First-principles data

Task: estimate the PBE0-D3(BJ) on r²SCAN+rVV10 geometries result for the reaction Si-N + H2O → Si-OH + H-N of one molecule with one Si-N bond in silicon-rich amorphous SiN:H network in which H makes up 13% of the atoms (Si52N56H16 cell) (attack on Si bonded to 4 N, cleaving one typical 1.71 Å bond to N that links 3 Si, at 105° and 117° to that bond) (remark: barely checked against measurements; the glass is a bond-switching model; probably about 0.2 eV too low, to judge by coupled cluster on molecules; the attacked bond doesn't fully break).
Answer: transition-state energy relative to the gas-phase molecule and pristine glass 1.41 eV and E_act with respect to the molecule's most favorable state next to the bond 1.89 eV

Q: What does optB88-vdW//r²SCAN+rVV10 give for the reaction [C5H7O2]* + Mo(NMe2)4 → NMe2* + [C5H7O2]Mo(NMe2)3* (Mo(NMe2)4 = tetrakis(dimethylamido)molybdenum) at a full inhibitor layer of acetylacetone (enol) (bound by Hacac → C5H7O2* + ½ H2; 2.7 per nm²) on bare (110) face of tungsten (1.48 nm² of surface per supercell) (remark: not checked against measurements; from a constrained structure, not a true saddle)?
A: The saddle-point energy relative to the isolated reactants is 3.61 eV and the transition-state energy relative to the adsorbed state is 4.50 eV.

Q: What does optB88-vdW//r²SCAN+rVV10 give for the reaction HfCl4 → HfCl3* + Cl* at a full inhibitor layer of aniline (bound by aniline → C6H6N* + ½ H2; 3.9 per nm²) on bare Cu(100) (1.01 nm² cell) (remark: not checked against measurements; the inhibitors move aside, over an unknown barrier; the top may be a constrained point on the way into the layer)?
A: The saddle-point energy relative to the isolated reactants is 0.17 eV, the transition-state energy relative to the adsorbed state is 0.91 eV and the shift of the transition-state energy by the inhibitor, inhibited less uninhibited surface, each at its best site is 1.02 eV.

Q: What does ωB97M-V//r²SCAN+rVV10 with a CCSD(T) cluster correction give for the reaction O-AlMe2* + H2O + H2O → O-AlMe(OH)* + CH4 + H2O (co-reactant's ligand exchange; following O-H* + AlMe3 → O-AlMe2* + CH4; the grafted Al is bonded to one O and one OH of the surface) on low-cristobalite SiO2(101) with 4.9 single silanol groups per square nanometre (slab model with a 1.63 nm² lateral cell) (remark: r2SCAN+rVV10 missed its lab check on barriers)?
A: The energy of the transition state above the separated reactants is -0.52 eV, the backward barrier from the adsorbed products is 1.68 eV and the overall reaction barrier, maximum energy rise from any state to a subsequent state, including product desorption is 0.77 eV.

Task: estimate the optB88-vdW//r²SCAN+rVV10 result for the reaction Ru(tmm)(CO)3 → Ru(tmm)(CO)2* + CO* (Ru(tmm)(CO)3 = tricarbonyl(trimethylenemethane)ruthenium) at a full inhibitor layer of methanesulfonic acid (bound by MeSO3H → CH3SO3* + ½ H2; 5.7 per nm²), less one molecule per cell, on bare Ru(0001) (1.57 nm² cell) (remark: not checked against measurements; a structure isn't fully relaxed; a surface atom is drawn up, over an unknown barrier; from a constrained structure, not a true saddle; the inhibitors move aside, over an unknown barrier).
Answer: saddle-point energy relative to the isolated reactants 2.91 eV, transition-state energy relative to the adsorbed state 3.70 eV and shift of the transition-state energy by the inhibitor, inhibited less uninhibited surface, each at its best site 6.06 eV

Q: What does PBE0-D3(BJ) on r²SCAN+rVV10 geometries give for the reaction Si-CH3 + HCl → Si-Cl + CH4 of one molecule with one Si-CH3 bond in methylated silica glass (SiCOH) with three Si atoms for every two methyl groups (simulation cell Si27C18O45H54) (mean from a sample of 3 typical bonds) (remark: barely checked against measurements; the glass is a bond-switching model; probably about 0.2 eV too low, to judge by coupled cluster on molecules)?
A: The transition-state energy relative to the gas-phase molecule and pristine glass is 1.73 eV and the E_act with respect to the molecule's most favorable state next to the bond is 1.91 eV.

Task: estimate the r²SCAN+rVV10 result for the reaction [C2H3O2]* + Hf(OtBu)4 → OtBu* + [C2H3O2]Hf(OtBu)3 (Hf(OtBu)4 = tetrakis(tert-butoxo)hafnium) at a full inhibitor layer of acetic acid (bound by AcOH + NH2* → C2H3O2* + NH3; 4.3 per nm²) on a-Si3N4 with 4.3 NH2/nm² and 4.3 NH/nm² (1.16 nm² of surface per supercell) (remark: not checked against measurements; a higher saddle may lie on the way; from a constrained structure, not a true saddle; its edge-sharing tetrahedra may be unusually reactive; one patch of a glass that a learned potential made; the slab has a lower form).
Answer: saddle-point energy relative to the isolated reactants 1.75 eV

Task: estimate the r²SCAN+rVV10 result for the reaction Si-N + CH3OH → Si-OCH3 + H-N of one molecule with one Si-N bond in a-SiCN:H (39 at.% H, Si36N22C28H54) (one 1.77 Å Si–N linkage selected for low TS energy, attack at the Si center bearing 2 N and 2 C, leaving N carrying 1 H and 2 Si at 116° and 118° to the linkage) (remark: barely checked against measurements; the glass is a bond-switching model; probably about 0.2 eV too low, to judge by coupled cluster on molecules; the attacked bond doesn't fully break).
Answer: transition-state energy relative to the gas-phase molecule and pristine glass 0.34 eV and E_act with respect to the molecule's most favorable state next to the bond 0.92 eV

Task: estimate the r²SCAN+rVV10 result for the reaction MoCl5 → MoCl5* (between the inhibitors) at a full inhibitor layer of benzotriazole (bound by benzotriazole → C6H4N3* + ½ H2; 5.0 per nm²), less one molecule per cell, on clean TiN (100) facet (1.78 nm² of surface per supercell) (remark: not checked against measurements; the top may be a constrained point on the way into the layer).
Answer: saddle-point energy relative to the isolated reactants 0.14 eV

Task: estimate the r²SCAN+rVV10 result for the reaction [C4H7O]* + Ru(EtCp)2 → EtCp* + [C4H7O]Ru(EtCp)* (Ru(EtCp)2 = bis(ethylcyclopentadienyl)ruthenium) at a full inhibitor layer of butanal (bound by butanal → C4H7O* + ½ H2; 5.9 per nm²), less one molecule per cell, on bare (110) face of molybdenum (1.54 nm² of surface per supercell) (remark: not checked against measurements; from a constrained structure, not a true saddle).
Answer: saddle-point energy relative to the isolated reactants 5.56 eV and transition-state energy relative to the adsorbed state 6.26 eV

Task: estimate the HSE06-D3(BJ)//r²SCAN+rVV10 result for the reaction O-H* + HfCp(NMe2)3 → O-Hf(C5H5)(NMe2)2* + HNMe2 (HfCp(NMe2)3 = (cyclopentadienyl)tris(dimethylamido)hafnium) at a full inhibitor layer of aniline (bound by aniline + OH* → C6H6N* + H2O; 4.2 per nm²) on OH-terminated amorphous HfO2 (6.7 OH nm⁻²) (1.19 nm² of surface per supercell) (remark: not checked against measurements; a surface atom is drawn up, over an unknown barrier; an unconfirmed saddle; one patch of a glass that a learned potential made).
Answer: saddle-point energy relative to the isolated reactants 1.73 eV, transition-state energy relative to the adsorbed state 2.52 eV and shift of the transition-state energy by the inhibitor, inhibited less uninhibited surface, each at its best site 3.48 eV

Task: estimate the r²SCAN+rVV10 result for the reaction Si-O + NH3 → Si-NH2 + H-O of one molecule with one Si-O bond in amorphous SiO2 with one OH group to six Si (modelled as Si36O75H6) (at one 1.61 Å bond picked as typical, with the attacked Si bonded to 4 O, and the leaving O to 2 Si at an angle of 134° to the bond) (remark: barely checked against measurements; the glass is a bond-switching model; probably about 0.2 eV too low, to judge by coupled cluster on molecules).
Answer: transition-state energy relative to the gas-phase molecule and pristine glass 1.81 eV and E_act with respect to the molecule's most favorable state next to the bond 2.23 eV

Task: estimate the r²SCAN on r²SCAN+rVV10 geometries result for the reaction Si-F + NH3 → Si-NH2 + HF of one molecule with one Si-F bond in amorphous Si36F8O68 representing fluorosilicate glass (SiOF) with 7 at.% F (at one typical bond of length 1.58 Å, where the Si under attack is bound to F at 1.58 Å and three O at 1.60, 1.61 and 1.61 Å, and the departing F to 1 Si) (remark: barely checked against measurements; the glass is a bond-switching model; probably about 0.2 eV too low, to judge by coupled cluster on molecules).
Answer: transition-state energy relative to the gas-phase molecule and pristine glass 1.08 eV and E_act with respect to the molecule's most favorable state next to the bond 1.24 eV

Q: What does r²SCAN on r²SCAN+rVV10 geometries give for the reaction Hf-O + H2O → Hf-OH + H-O of one molecule with one Hf-O bond in non-crystalline Hf2Si2O5N2 (for one typical 2.11 Å bond joining the target Hf (neighbors: 4 O, 2 N) to the leaving O (neighbors: 1 Si, 2 Hf, angles to this bond 97° and 100°)) (remark: barely checked against measurements; a learned potential made the glass; other bonds change too; probably about 0.2 eV too low, to judge by coupled cluster on molecules; the search is unsure in glasses with a metal; the attacked bond doesn't fully break; a higher saddle may lie on the way)?
A: The transition-state energy relative to the gas-phase molecule and pristine glass is 1.37 eV.

Q: What does optB88-vdW//r²SCAN+rVV10 give for the reaction [C6H4N3]* + MoO2Cl2 → Cl* + [C6H4N3]MoO2Cl at a full inhibitor layer of benzotriazole (bound by benzotriazole + OH* → C6H4N3* + H2O; 3.6 per nm²) on amorphous Al2O3 with 7.2 OH per nm² (1.11 nm² cell) (remark: not checked against measurements; from a constrained structure, not a true saddle; one patch of a glass that a learned potential made; the slab has a lower form; the top may be a constrained point on the way into the layer)?
A: The saddle-point energy relative to the isolated reactants is 1.47 eV and the transition-state energy relative to the adsorbed state is 2.07 eV.

Q: What does r²SCAN+rVV10 give for the reaction Ru(tmm)(CO)3 → Ru(tmm)(CO)2* + CO* (Ru(tmm)(CO)3 = tricarbonyl(trimethylenemethane)ruthenium) at a full inhibitor layer of 3-hexyne (bound by hexyne → C6H9* + ½ H2; 3.4 per nm²) on bare (0001) face of cobalt (1.47 nm² of surface per supercell) (remark: not checked against measurements; the top may be a constrained point on the way into the layer)?
A: The saddle-point energy relative to the isolated reactants is 2.02 eV and the shift of the transition-state energy by the inhibitor, inhibited less uninhibited surface, each at its best site is 4.70 eV.

Task: estimate the rev-vdW-DF2//r²SCAN+rVV10 result for the reaction MoCl5 → MoCl4* + Cl* at a full inhibitor layer of aniline (bound by aniline + OH* → C6H6N* + H2O; 2.3 per nm²), less one molecule per cell, on hydroxylated m-ZrO2(-111), bridging OH coverage 4.5 nm⁻² (1.33 nm² of surface per supercell) (remark: not checked against measurements).
Answer: saddle-point energy relative to the isolated reactants -1.57 eV, transition-state energy relative to the adsorbed state 0.49 eV, shift of the transition-state energy by the inhibitor, inhibited less uninhibited surface, each at its best site 0.91 eV and reaction energy to the adsorbed products, relative to the separated reactants -2.22 eV

Q: What does ωB97M-V//r²SCAN+rVV10 give for the reaction O-[C4H12NSi]* + Hf(NMe2)4 → O-Hf(NMe2)3* + [C4H12NSi]NMe2 (Hf(NMe2)4 = tetrakis(dimethylamido)hafnium) at a full inhibitor layer of bis(dimethylamino)dimethylsilane (bound by SiMe2(NMe2)2 + H* → SiC4H12N* + C2H7N; 3.1 per nm²), less one molecule per cell, on OH-terminated amorphous Ta2O5 (4.7 OH nm⁻²) (1.27 nm² of surface per supercell) (remark: not checked against measurements; from a constrained structure, not a true saddle; one patch of a glass that a learned potential made; other bonds change too; the slab has a lower form; the true top may be higher)?
A: The saddle-point energy relative to the isolated reactants is 0.21 eV and the transition-state energy relative to the adsorbed state is 1.24 eV.

Q: What does rev-vdW-DF2 on r²SCAN+rVV10 geometries give for the reaction Si-N + NH3 → Si-NH2 + H-N of one molecule with one Si-N bond in a-SiCN:H (21 at.% H, Si46N32C26H28) (one site chosen for a low TS energy: bond length 1.84 Å, Si under attack bound to 1 N and 3 C, departing N bound to 3 Si at 84° and 132° from the bond) (remark: barely checked against measurements; the glass is a bond-switching model; this glass's gap and easiest reactions may be those of defects; probably about 0.2 eV too low, to judge by coupled cluster on molecules)?
A: The transition-state energy relative to the gas-phase molecule and pristine glass is 0.06 eV and the E_act with respect to the molecule's most favorable state next to the bond is 0.27 eV.

Q: What does r²SCAN+rVV10 give for the reaction Si-N + NH3 → Si-NH2 + H-N of one molecule with one Si-N bond in SiOCN glass (H atomic fraction 11%, model stoichiometry Si40O40N18C10H14) (at one 1.75 Å bond picked for a low transition state and for a low product, with the attacked Si bonded to 2 O and 2 N, and the leaving N to 3 Si at angles of 125° and 126° to the bond) (remark: barely checked against measurements; the glass is a bond-switching model; probably about 0.2 eV too low, to judge by coupled cluster on molecules)?
A: The transition-state energy relative to the gas-phase molecule and pristine glass is 0.43 eV and the E_act with respect to the molecule's most favorable state next to the bond is 1.09 eV.

Task: estimate the r²SCAN+rVV10 result for the reaction O-H* + HfI4 → O-HfI3* + HI on OH-covered Cu2O(100) (5.6 bridging OH per nm²), a model for native Cu oxide (1.43 nm² of surface per supercell) (remark: this method missed its lab check on barriers).
Answer: saddle-point energy relative to the isolated reactants -0.94 eV